r²SCAN predicts that Sc2AlTe [Cmcm] has a volume of 23 Å3/atom.
r2SCAN+rVV10 predicts that HgHf₂GeTe₂ [P6₃/mmc] has a volume of 26 Å3/atom.
r²SCAN predicts that TaPd₂Pt [I4/mmm] has a volume of 15 Å3/atom.
r²SCAN predicts that Y₅ZrGe₃Se₃ [Cm] has a volume of 24 Å3/atom.